a 2-atom Co cluster on bare monoclinic HfO2(-111) (lowest form found, unreacted with the surface) was studied in rev-vdW-DF2 (remark: the same calculation in r2SCAN+rVV10 missed its lab check), where its energy per metal atom referenced to the bulk phase of the metal equals 2.47 eV and its Eb/n relative to isolated gas-phase atoms (positive = bound) equals 2.70 eV.

Bi_{In} in InP was studied in r2SCAN+rVV10 with HSE06 band edges (remark: a further charge may be stable), where its lowest stable net charge equals 0.00 e.

Interstitial Cu diffusion in AlAs (path: the lowest for long-range travel, charge +1) was studied in hybrid DFT (HSE06) (remark: not checked against measurements), where its migration energy equals 0.34 eV, its volume of migration, defined as +∂Em/∂p equals -0.8 Å^3, its slope of migration energy vs. tensile biaxial strain in the (001) plane equals 4 meV/%, its min. dE_m/dε over orientations (uniaxial stress ∥ [110], tensile ε > 0) equals 0 meV/% and its maximum strain derivative of the migration barrier over orientations, uniaxial stress along [110] (tensile strain positive) equals 4 meV/%.

the gas-phase reaction SiMeCl3 → SiCl3 + Me was studied in PBE0-D3(BJ), where its Si-C bond length to the leaving ligand in the reactant equals 1.840 Å, its total Wiberg-Mayer bond order to the leaving ligand equals 0.88, its relaxed force constant (1/compliance constant) of the scissile bond equals 314 N/m, its q_Bader(leaving ligand) in the reactant equals -0.64 e and its electronic bond dissociation energy without fragment relaxation equals 426 kJ mol⁻¹.

Within PBEsol (partly with r2SCAN force constants) + T-matrix and Boltzmann transport, Cd_{Ga} in GaN (charge -1, no free-carrier scattering, 1e20 defects/cm³, 300 K, relaxation-time approximation) (remark: the same calculation in r2SCAN missed its lab check on dopants that give free carriers; the defect's scattering is probably a little low) is found to have a frequency at which the cumulative κL reaches 50% of its total of 2.0 THz and a mean free path below which phonons carry 50% of the heat of 680 nm.

Within PBEsol on rescaled r2SCAN geometries, a freestanding 2.37-nm-thick (100)-oriented thin film of Mo [Im3̄m] (15 atomic layers) (remark: not checked against measurements) is found to have a formation energy per atom relative to the parent bulk crystal at 0 K of 0.292 eV per atom and a surface excess energy based on nominal area at 0 K of 3.58 J/m2.

Within transition-state theory with Eckart tunneling on ωB97M-V//ωB97X-D3(BJ), the gas-phase protolysis MoH2Cp2 + HI → MoH2CpI + CpH (remark: this method missed its lab check on rates) is found to have a log₁₀ of the second-order rate constant (cm³ molecule⁻¹ s⁻¹) in the infinite-pressure limit at 100 °C of -27.1, a log₁₀ of the second-order rate constant (cm³ molecule⁻¹ s⁻¹) in the infinite-pressure limit at 200 °C of -24.2, a log₁₀ of the second-order rate constant (cm³ molecule⁻¹ s⁻¹) in the infinite-pressure limit at 300 °C of -22.3 and a log₁₀ of the second-order rate constant (cm³ molecule⁻¹ s⁻¹) in the infinite-pressure limit at 400 °C of -21.0.

An O atom (in a molecule with no bond to the surface; bonded to C; accepting 2 H bonds from O) of intact adsorbed HCOOH on amorphous SiO2 with 4.1 OH per nm² (coverage 0.69 per nm²) was studied in HSE06 ΔSCF on r2SCAN+rVV10 geometries (remark: its lab check passed, but had no case like this; one small patch, and a learned potential made the glass; the surface is metastable, as it has a lower form), where its binding energy Eb of the oxygen 1s level with respect to the vacuum level of the surface without adsorbates (calibrated to one measured line) equals 538.78 eV and its oxygen 1s core-electron binding energy shift (ΔCEBE) from the same level in the substrate equals 0.61 eV.

A top Ga atom (originally bonded to 5 F) on (011̄2) GaF₃ at the fivefold site (2.01 nm² cell) was studied in r2SCAN+rVV10, where its atomic charge of Ga from Bader analysis equals 2.23 e and its smallest bond length linking the gallium atom to the surface equals 1.83 Å.

A Ga atom (bonded to 4 O; 2.46 Å from the defect) at interstitial H (charge +1; as a hydroxyl; nearest metals Ga at 2.5 Å, In at 2.7 Å, Ga at 2.8 Å, In at 3.1 Å and Ga at 3.2 Å) in amorphous In-Ga-Zn-O (In:Ga:Zn = 1:4:1) was studied in DFT (r2SCAN) (remark: such values missed their lab check; a learned potential made the glass), where its C_Q(⁷¹Ga) equals -10.5 MHz and its EFG tensor asymmetry equals 0.81.

Within transition-state theory on optB88-vdW//r2SCAN+rVV10, the reaction NH2* + aniline → NHPh* + NH3 on (NH₂ + H)/Si(100)-(2×1) (1 NH₂ and 1 H per dimer, all NH₂ on the same side of the row) (1.18 nm² cell, gas at 10 Pa) (remark: not checked against measurements; with estimated vibrations) is found to have a common logarithm of k_des in s⁻¹ for the volatile product at 250 °C of 12.9.

Within HSE06 on r2SCAN geometries, an In atom (bonded to 4 O; 2.85 Å from the defect) at interstitial H (charge -1; as a hydroxyl; nearest metals Zn at 2.5 Å, In at 2.7 Å, In at 2.9 Å, Zn at 3.0 Å and In at 3.4 Å) in amorphous InGaZnO4 of low density (5.24 g/cm³) (remark: such values missed their lab check, which had only other elements; a learned potential made the glass; the structure isn't a minimum in HSE06; it may ionize in a larger cell; metals trap two of the electrons, and in HSE06 such forms are almost never as stable as charge +1; the sign means little, as η is near 1) is found to have a ¹¹⁵In nuclear quadrupole coupling constant (C_Q) of -224 MHz.

the dissociative attachment of a free electron to SOF₄ (gas phase, products SOF₃⁻ and F) was studied in ωB97M-V//ωB97X-D3(BJ) (remark: not checked against measurements), where its 0 K thermochemical threshold energy equals -0.65 eV.

Within vdW-DF2, EtI adsorbed on Ru(0001), with a full layer of H in fcc hollows (coverage 0.99 per nm², intact) (remark: not checked against measurements) is found to have an adsorption energy (negative if bound) of -0.37 eV.

Dichlorobis(cyclopentadienyl)hafnium adsorbed on clean (111) surface of copper (0.88 nm² cell) was studied in optB88-vdW//r2SCAN+rVV10 (remark: not checked against measurements), where its ΔE_ads for the molecularly adsorbed state (negative = stable) equals -0.94 eV.

Within BEEF-vdW on rev-vdW-DF2 geometries, an ordered monolayer of the alcohol C10H5F17O (R-OH → RO* + H*, R = 1H,1H,2H,2H-perfluorodecyl, H* on a surface anion) on clean α-Al₂O₃(0001) surface (remark: not checked against measurements; a small difference, which magnifies errors; at one density or more, a surface atom has sunk, which raises the work function, and another form may be as low) is found to have an energy change per molecule added on taking the packing density from 2.04 to 2.56 per nm² (negative if energy is released) of -0.5 eV.